DFT (r2SCAN) run on Fe6IrPt (P4/mmm, no. 123) finished: magnetization = 2.15 T, spin polarization at the Fermi level = -55 %
DFT (r2SCAN) run on CrIrAl5 (P4/mmm, no. 123) finished: magnetization = 0.35 T, spin polarization at the Fermi level = 18 %
DFT (r2SCAN) run on ZrTa2Co9 (R-3m, no. 166) finished: magnetization = 1.00 T, spin polarization at the Fermi level = -37 %
r²SCAN+U+rVV10 run on RbCoAsCl6 (C2, no. 5) finished: magnetization = 0.14 T
DFT (r2SCAN) run on Li2YbTa2O7 (I4/mmm) finished: magnetization = 0.008 T, spin polarization at the Fermi level = -85 %
r²SCAN+rVV10 run on CsEu2Cl5 (I4/mcm, no. 140) finished: magnetization = 0.71 T
DFT (r2SCAN) run on Ag3IrCl6F2 (C2/m, no. 12) finished: magnetization = 0.090 T, spin polarization at the Fermi level = -79 %
DFT (r2SCAN) run on Y3Co4Ga2 (C2/m, no. 12) finished: magnetization = 0.39 T, spin polarization at the Fermi level = -16 %